Simulation summary

Calculations on an O vacancy in amorphous InGaZnO4 (cooled at 270 K/ps) (168-atom sample no. 8) with DD-PBE0 + transition-state theory with r2SCAN prefactors (remark: a learned potential made the glass; not checked against measurements; corrected for the glass's own relaxation) yield an Arrhenius activation energy of the defect diffusivity (q = +2, 100–400 °C) of 1.27 eV and a common logarithm of the pre-exponential diffusion constant D₀ in cm² s⁻¹, charge state +2, 100 to 400 °C of -2.0.

With HISS + transition-state theory with r2SCAN prefactors, we obtain for V_O in a-Ga-Zn-O (Ga:Zn = 5:1) (174-atom model no. 7) (remark: a learned potential made the glass; not checked against measurements; the highest saddle's energy is only estimated) an Arrhenius activation energy of the defect diffusivity (q = +2, 100–400 °C) of 1.34 eV and a common logarithm of the pre-exponential diffusion constant D₀ in cm² s⁻¹, charge state +2, 100 to 400 °C of -2.4.

Calculations on V_O in a-Ga-Zn-O (Ga:Zn = 2:1) (168-atom model no. 6) with DD-PBE0 + transition-state theory with r2SCAN prefactors (remark: a learned potential made the glass; not checked against measurements; the highest saddle's energy is only estimated) yield an Arrhenius activation energy of the defect diffusivity (q = +2, 100–400 °C) of 1.20 eV and a common logarithm of the pre-exponential diffusion constant D₀ in cm² s⁻¹, charge state +2, 100 to 400 °C of -1.7.

Calculations on a-Ga-Zn-O (Ga:Zn = 1:5) containing an H_i defect (150-atom model no. 3) with r2SCAN + transition-state theory (remark: a learned potential made the glass; the activation energy is too high, to judge by measurements) yield an Arrhenius activation energy of the defect diffusivity (q = +1, 100–400 °C) of 0.83 eV and a common logarithm of the pre-exponential diffusion constant D₀ in cm² s⁻¹, charge state +1, 100 to 400 °C of -2.1.

Calculations on hydrogen interstitial (H_i) in a-In-Ga-Zn-O with In:Ga:Zn = 1:3:2 (sample-averaged value) with HSE06 + transition-state theory with r2SCAN prefactors (remark: a learned potential made the glass; the activation energy is too high, to judge by measurements) yield an Arrhenius activation energy of the defect diffusivity (q = +1, 100–400 °C) of 1.32 eV.

With r2SCAN + transition-state theory, we obtain for hydrogen interstitial (H_i) in a-In-Ga-Zn-O with In:Ga:Zn = 2:3:1 (174-atom model no. 4) (remark: a learned potential made the glass; the activation energy is too high, to judge by measurements) an Arrhenius activation energy of the defect diffusivity (q = +1, 100–400 °C) of 1.28 eV and a common logarithm of the pre-exponential diffusion constant D₀ in cm² s⁻¹, charge state +1, 100 to 400 °C of -2.1.

Calculations on a-In-Ga-O (In:Ga = 1:5) containing an H_i defect (180-atom model no. 3) with r2SCAN + transition-state theory (remark: a learned potential made the glass; the activation energy is too high, to judge by measurements) yield an Arrhenius activation energy of the defect diffusivity (q = +1, 100–400 °C) of 1.56 eV and a common logarithm of the pre-exponential diffusion constant D₀ in cm² s⁻¹, charge state +1, 100 to 400 °C of -0.6.

With HSE06 + transition-state theory with r2SCAN prefactors, we obtain for an O vacancy in amorphous In-Ga-Zn oxide (In:Ga:Zn = 1:1:4) (156-atom sample no. 1) (remark: a learned potential made the glass; not checked against measurements) an Arrhenius activation energy of the defect diffusivity (q = +2, 100–400 °C) of 1.67 eV and a common logarithm of the pre-exponential diffusion constant D₀ in cm² s⁻¹, charge state +2, 100 to 400 °C of -1.6.

With r2SCAN + transition-state theory, we obtain for hydrogen interstitial (H_i) in a-In-Ga-Zn-O with In:Ga:Zn = 2:1:2 (161-atom model no. 6) (remark: a learned potential made the glass; the activation energy is too high, to judge by measurements) an Arrhenius activation energy of the defect diffusivity (q = +1, 100–400 °C) of 1.32 eV and a common logarithm of the pre-exponential diffusion constant D₀ in cm² s⁻¹, charge state +1, 100 to 400 °C of -1.3.

With DD-PBE0 + transition-state theory with r2SCAN prefactors, we obtain for an O vacancy in amorphous In-Ga-Zn oxide (In:Ga:Zn = 1:3:6) (154-atom sample no. 2) (remark: a learned potential made the glass; not checked against measurements; corrected for the glass's own relaxation) an Arrhenius activation energy of the defect diffusivity (q = +2, 100–400 °C) of 1.91 eV and a common logarithm of the pre-exponential diffusion constant D₀ in cm² s⁻¹, charge state +2, 100 to 400 °C of -0.3.

With DD-PBE0 + transition-state theory with r2SCAN prefactors, we obtain for a-In-Ga-O (In:Ga = 2:1) containing an H_i defect (180-atom model no. 3) (remark: a learned potential made the glass; the activation energy is too high, to judge by measurements) an Arrhenius activation energy of the defect diffusivity (q = +1, 100–400 °C) of 1.47 eV and a common logarithm of the pre-exponential diffusion constant D₀ in cm² s⁻¹, charge state +1, 100 to 400 °C of -0.9.

Calculations on V_O in a-Ga-Zn-O (Ga:Zn = 1:2) (156-atom model no. 2) with HSE06 (relaxed in HSE06) + transition-state theory with r2SCAN prefactors (remark: a learned potential made the glass; not checked against measurements; corrected for the glass's own relaxation) yield an Arrhenius activation energy of the defect diffusivity (q = +2, 100–400 °C) of 1.85 eV and a common logarithm of the pre-exponential diffusion constant D₀ in cm² s⁻¹, charge state +2, 100 to 400 °C of -2.2.

With HISS + transition-state theory with r2SCAN prefactors, we obtain for an O vacancy in amorphous In-Ga-Zn oxide (In:Ga:Zn = 10:1:1) (177-atom sample no. 2) (remark: a learned potential made the glass; not checked against measurements; the highest saddle's energy is only estimated) an Arrhenius activation energy of the defect diffusivity (q = +2, 100–400 °C) of 1.40 eV and a common logarithm of the pre-exponential diffusion constant D₀ in cm² s⁻¹, charge state +2, 100 to 400 °C of -2.1.

With r2SCAN + transition-state theory, we obtain for a-In-Ga-O (In:Ga = 1:2) containing an H_i defect (180-atom model no. 5) (remark: a learned potential made the glass; the activation energy is too high, to judge by measurements) an Arrhenius activation energy of the defect diffusivity (q = +1, 100–400 °C) of 1.23 eV and a common logarithm of the pre-exponential diffusion constant D₀ in cm² s⁻¹, charge state +1, 100 to 400 °C of -0.8.

Calculations on V_O in a-In-Ga-O (In:Ga = 1:1) (180-atom model no. 1) with HISS + transition-state theory with r2SCAN prefactors (remark: a learned potential made the glass; not checked against measurements; the highest saddle's energy is only estimated) yield an Arrhenius activation energy of the defect diffusivity (q = +2, 100–400 °C) of 1.79 eV and a common logarithm of the pre-exponential diffusion constant D₀ in cm² s⁻¹, charge state +2, 100 to 400 °C of -1.6.

Calculations on amorphous In2O3 with an O vacancy (sample-averaged value) with HSE06 (relaxed in HSE06) + transition-state theory with r2SCAN prefactors (remark: a learned potential made the glass; not checked against measurements) yield an Arrhenius activation energy of the defect diffusivity (q = +2, 100–400 °C) of 1.13 eV.